{"formula": "Mg2ZnN2", "sg": "C2/m", "case": "(100) surface, 18.5 Å film", "xc": "DFT-LDA", "remark": "doubtful: it includes the strain energy of another functional's geometry", "surface formation energy [J m-2]": 1.38}